First-principles data

According to r2SCAN+rVV10, BaSbO2I (space group Cmcm, No. 63) has a density ρ of 5.75 g cm⁻³, an energy relative to the most stable decomposition products of -63 meV/atom and a cohesive energy (E_coh) of 4.54 eV atom⁻¹.
At the r2SCAN+rVV10 level, Ca2AsCl (space group I4_1/amd, No. 141) shows a density ρ of 3.07 g cm⁻³ and a cohesive energy (E_coh) of 4.18 eV atom⁻¹.
At the r²SCAN level, BiRbF4 (space group I4_1/amd, No. 141) shows a density ρ of 5.90 g cm⁻³ and an energy relative to the most stable decomposition products of 53 meV/atom. As measured, BiRbF4 (Fm-3m) has a density of 6.3 g/cm³.
According to r²SCAN, PtRaSi (space group P2_13, No. 198) has a density ρ of 9.61 g cm⁻³, an energy relative to the most stable decomposition products of -185 meV/atom, a cohesive energy (E_coh) of 4.88 eV atom⁻¹ and an electronic density of states at the Fermi level N(EF) of 0.21 per eV per atom.